First-principles data

La on Al's site in AlSb (space group F-43m) was studied in r2SCAN+rVV10, where its nearest-neighbour La–Sb distance, charge state +1 equals 3.05 angstrom, its displacement of La from the lattice site in charge state +1 equals 1.15 angstrom, its nearest-neighbour La–Sb distance, charge state 0 equals 2.99 angstrom and its displacement of La from the lattice site in charge state 0 equals 1.54 angstrom.

Within DD-RSH-CAM, La on Ga's site in zinc-blende GaSb (space group F-43m) is found to have a nearest-neighbour La–Sb distance, charge state +2 of 3.09 angstrom, a displacement of La from the lattice site in charge state +2 of 1.40 angstrom, a nearest-neighbour La–Sb distance, charge state 0 of 2.97 angstrom and a displacement of La from the lattice site in charge state 0 of 1.69 angstrom.